Calculated properties

- NiAs-type AlAs: LDA+SOC average DOS within approximately ±0.2 eV of the Fermi level 0.195 states/eV per atom, mean carrier speed at the Fermi energy 6.784 10⁵ m/s
- tetragonal BaLaFe2O5 (P4/mmm), AFM stacking of FM (001) layers: r2SCAN computed band gap 0.0 eV